DFT results

Within DFT (r2SCAN), the Ni5Pd7 (001) surface in #12 is found to have a surface energy of 1.52 J/m².